Computed values

When cubic MnSi2 (Fm-3m, cubic) is calculated with GGA-PBE, the magnetic moment per atom is 0.58 μ_B/atom.